Si0.5Ge0.5(100)-(2×1), with one Cl on each dimer atom, etch step (*Ge)(*Si)(*SiCl)GeCl + HCl(g) → (*Ge)(*SiCl)GeCl2 + *SiH (HCl breaking the Ge-Si back bond), at the Ge that starts bonded to Cl at 2.16, Si at 2.41, Si at 2.47 and Ge at 2.44 Å, whose 2.41 Å bond breaks, 1.22 nm² cell; HSE06-D3(BJ)//r²SCAN+rVV10 (remark: not checked against measurements; one random arrangement of the alloy); adsorption energy E_ads before reaction (negative = exothermic) -0.17 eV; product energy relative to the separated reactants at the best site found 0.36 eV